Calculated properties

crystal & system & method & remark & adsorption energy (negative if bound) [eV] \\
\hline
(3-aminopropyl)triethoxysilane adsorbed on amorphous SiO2 with 4.1 F per nm² & associative (non-dissociative) adsorption at 0.69 nm⁻² & HSE06-D3//r2SCAN+rVV10 & not checked against measurements; one small patch, and a learned potential made the glass; the surface is metastable, as it has a lower form & -1.38 \\